compound  space group  system  functional  remark  result
diamond cubic Si  Fd-3m  nitrogen substitutional complexed with a tellurium substitutional, charge +1, atom: Si with 1 N at 1.83 Å and 3 Si at 2.35 to 2.44 Å, 1.8 Å from the defect  r²SCAN ΔSCF  such values missed their lab check; one k-point can split like atoms by about 0.3 eV; the frozen core may make Si's shifts 10 to 20% too large  ΔE<sub>B</sub>(Si 2p) relative to the perfect crystal 1.18 eV; initial-state contribution to the Si 2p core-level shift relative to the perfect crystal 1.10 eV; final-state term of the Si 2p CLS (referenced to the defect-free bulk) 0.08 eV
amorphous SiO2 between Mo(110) electrodes with 1.8 more O per nm²  -  Si atom (bonded to 2 O at 1.66 to 1.70 Å and 3 Mo at 2.63 to 2.80 Å; 3.3 Å from the defect's centre; 2.4 Å into the amorphous SiO2 from the electrode's outer plane) at Cl on O's site (2.0 Å into the amorphous SiO2 from the electrode's outer plane) in a stack  r²SCAN ΔSCF  atoms' shifts narrowly missed their lab check; one small model of the interface; the stack has a lower, rebuilt form; includes a wider rearrangement of the stack; atoms move off their sites; the shift's zero is unsure by a few tenths of an eV; the frozen core made Si's shifts 12% too large in test molecules  Si 2p binding energy minus its average over sites 3 to 5.5 Å from the metal in amorphous SiO<sub>2</sub> without the defect -3.08 eV
α-quartz SiO2  P3221  S on O's site next to interstitial Cu, charge +1, atom: Si with 3 O at 1.59 to 1.64 Å and 1 S at 2.13 Å, 2.1 Å from the defect  r²SCAN ΔSCF  such values missed their lab check; the frozen core may make Si's shifts 10 to 20% too large  ΔE<sub>B</sub>(Si 2p) relative to the perfect crystal 0.84 eV; initial-state contribution to the Si 2p core-level shift relative to the perfect crystal 1.31 eV; final-state term of the Si 2p CLS (referenced to the defect-free bulk) -0.47 eV
SiO<sub>2</sub>-on-Si<sub>3</sub>N<sub>4</sub> structure (model no. 2)  -  Si atom (bonded to 4 O at 1.62 to 1.64 Å; 5.5 Å into the amorphous SiO2 from the interface) in a stack  PBEsol ΔSCF on HSE06 geometries  atoms' shifts narrowly missed their lab check; one small model of the interface; the frozen core made Si's shifts 12% too large in test molecules; includes this model's interface dipole  core-level shift (CLS) of Si 2p from its mean binding energy at interior sites of the amorphous Si<sub>3</sub>N<sub>4</sub> 2.05 eV; initial-state Si 2p CLS (vs. a-Si<sub>3</sub>N<sub>4</sub> interior average) 1.05 eV; screening contribution to the Si 2p binding energy shift relative to the average in the amorphous Si<sub>3</sub>N<sub>4</sub> interior 1.00 eV
SiO<sub>2</sub>/strained-Si<sub>0.75</sub>Ge<sub>0.25</sub>(001) (in-plane lattice constant of Si)  -  Si atom (bonded to 3 O at 1.63 to 1.65 Å and 1 Si at 2.41 Å; 1.5 Å from the defect's centre; 1.3 Å into the amorphous SiO2 from the interface) at an O vacancy (charge 0; 2.7 Å into the amorphous SiO2 from the interface) in a stack  PBEsol ΔSCF on HSE06 geometries  atoms' shifts narrowly missed their lab check; one small model of the interface; the alloy is an ordered stand-in; the frozen core made Si's shifts 12% too large in test molecules; includes this model's interface dipole  Si 2p XPS chemical shift relative to the average binding energy inside defect-free Si<sub>0.75</sub>Ge<sub>0.25</sub> 2.87 eV; initial-state term of the Si 2p XPS chemical shift, measured from the mean peak position within the Si<sub>0.75</sub>Ge<sub>0.25</sub> layer of the defect-free model 1.41 eV; ΔE<sub>B</sub>(Si 2p), final-state component, referred to the average line inside the Si<sub>0.75</sub>Ge<sub>0.25</sub> in the defect-free structure 1.46 eV
nitrided SiO2 on Si(001)  -  Si atom (bonded to 1 O at 1.64 Å, 1 F at 1.66 Å and 2 Si at 2.33 Å; bonded to the added F; 1.3 Å into the Si from the interface) at a regular Si-Si bond with added F (charge +1; 1.2 Å into the Si from the interface) in a stack  PBEsol ΔSCF on HSE06 geometries  atoms' shifts narrowly missed their lab check; one small model of the interface; the frozen core made Si's shifts 12% too large in test molecules  ΔE<sub>B</sub>(Si 2p) referenced to the mean E<sub>B</sub> inside the Si without the defect 2.40 eV; initial-state (IS) core-level shift ΔE<sub>IS</sub> of Si 2p, with the mean binding energy inside the defect-free silicon taken as zero 1.77 eV; final-state component of the Si 2p CLS (vs. defect-free Si interior average) 0.63 eV
β-Si<sub>3</sub>N<sub>4</sub>  -  carbon-for-nitrogen substitution complexed with a carbon-for-silicon substitution, charge -3, on the N site with 3 Si at 1.73 to 1.74 Å, atom: Si with 3 N at 1.72 to 1.75 Å and 1 C at 1.81 Å, 1.8 Å from the defect  HSE06 ΔSCF on r²SCAN geometries  such values missed their lab check; the frozen core may make Si's shifts 10 to 20% too large  ΔE<sub>B</sub>(Si 2p) relative to the perfect crystal -2.15 eV
bilayer of a-Al<sub>2</sub>O<sub>3</sub> on top of a-SiO<sub>2</sub>  -  Si atom (bonded to 3 O at 1.62 to 1.64 Å; 1.5 Å from the defect's centre; 5.5 Å into the amorphous SiO2 from the interface) at an O vacancy (charge 0; 5.9 Å into the amorphous SiO2 from the interface) in a stack  r²SCAN ΔSCF on HSE06 geometries  atoms' shifts narrowly missed their lab check; one small model of the interface; the frozen core made Si's shifts 12% too large in test molecules  Si 2p chemical shift from the average binding energy in the bulk-like region of the amorphous SiO<sub>2</sub> in the absence of the defect -0.77 eV